Calculated properties

Within ωB97X-D3(BJ), gaseous VCl3(OtBu)⁻ (triplet, anion of: (tert-butoxo)trichlorovanadium) is found to have a V-Cl distance (center to ligand) of 2.269 Å, a V-O distance of 1.802 Å, a smallest Cl-V-Cl angle of 108 degrees, a largest Cl-V-Cl angle of 110 degrees, a smallest Cl-V-O angle of 108 degrees and a largest Cl-V-O angle of 113 degrees.
the gas-phase formation of VH(O)Cl2 and SiHCl3 from VOCl3 and SiH2Cl2 via ligand exchange was studied in ωB97X-D3(BJ), where its V-Cl distance (reacting bond in the first reactant) equals 2.12 Å, its V-Cl Mayer bond order (reacting bond in the first reactant) equals 1.12, its Hirshfeld charge on the V in the first reactant equals 0.45 e, its Si-H distance (reacting bond in the second reactant) equals 1.47 Å, its Si-H Mayer bond order (reacting bond in the second reactant) equals 0.94 and its Hirshfeld charge on the Si in the second reactant equals 0.35 e.